Simulation summary

ordered Si₀.₅Ge₀.₂₅Sn₀.₂₅ (P3̄m1), neutral Si vacancy defect (v_Si) (next to 3 Ge and 1 Si), 32-site supercell / HISS / calculated occupied-unoccupied gap 0.161 eV
Cu₃NbSeTe₃ (R3m), P substituting for Se (P_Se), on 1 of 4 sublattice sites / r2SCAN / lattice parameter along the a axis 8.262 Å / unit-cell parameter c 10.34 Å / average bond length at the dopant site (4 nearest neighbors) 2.316 Å / ΔV_atom/V_atom -0.382 %